DFT results

r2SCAN+rVV10 predicts that CoZn4 (I4/m) has an atomic volume of 12.8 A^3/atom.
r2SCAN+rVV10 gives orthorhombic NbVP (Pnma) an elongation of the Wulff polyhedron of 1.07, an equilibrium crystal shape (ECS) flatness of 1.02, a percentage area of the main crystallographic form in the equilibrium habit of 38 %, a ⟨γ⟩_Wulff of 2.423 J/m^2, a formation energy of a 5 nm nanoparticle of -0.745 eV/atom and a particle sphericity from the Wulff construction of 0.94.
RPBE gives the (221) surface of Ti3Zn2N (P4132) a DFT-RPBE adsorption energy E_ads of N of -2.69 eV.
the study of a defect (r2SCAN, against HSE06's band edges) predicts that a Cr_P center in monoclinic BeP2 (C2/c) has a defect formation energy at mid-gap under the most favorable growth conditions of 3.43 eV.
DFT-r2SCAN predicts that the pyrite-type SiN2(100) surface has a surface energy γ of 2.50 J/m^2.
DFT-r2SCAN predicts that Y6In3O2 (I4/mmm) has an atomic volume of 24.6 A^3/atom.
DFT-r2SCAN predicts that triclinic Ca7Ir16VO48 (P1) has an atomic volume of 12.4 A^3/atom.
r2SCAN+rVV10 gives CsZnScS3 (Cmcm) a static dielectric constant for point-charge screening of 11.7.
DFT-HSE06 gives trigonal ordered GaSe0.5S0.5 (P-3m1) a theoretical Eg of 2.06 eV.
the study of doping limits (r2SCAN, against HSE06's band edges) gives tetragonal CuIn5Se4S4 (P-42m) a CBM energy minus n-type Fermi-level pinning energy of -0.20 eV and a p-type doping limit above the VBM of 0.93 eV.
r2SCAN+rVV10 gives Hf3SnO8 (P-1) a heat of formation of -3.35 eV/atom.
r2SCAN+rVV10 predicts that monoclinic As2Te3 (P21/c) has a ρ of 5.74 g/cm^3, an E_compound − E_competing phases of 23 meV/atom and a cohesion energy of 2.71 eV/atom. As measured, it has a density of 6.1 g/cm³. As measured, As2Te3 (C2/m) has a cohesive energy of 2.64 eV per atom (heats of formation).
DFT-r2SCAN gives cubic Mn3Co20B6 (Fm-3m) a bulk elastic modulus of 200 GPa.
r2SCAN+D4 predicts that Nb5S2 (I4/mmm) has a bulk elastic modulus of 102 GPa.
DFT-r2SCAN gives Ta3Mo3N4 (P4mm) an elongation of the Wulff polyhedron of 1, an equilibrium crystal shape (ECS) flatness of 1.7, a percentage area of the main crystallographic form in the equilibrium habit of 45 %, a ⟨γ⟩_Wulff of 1.98 J/m^2, a formation energy of a 5 nm nanoparticle of -0.654 eV/atom and a particle sphericity from the Wulff construction of 0.83.
DFT-HSE06 gives orthorhombic Pr2(CN2)NBr (Cmmm) a heat of formation of -1.29 eV/atom.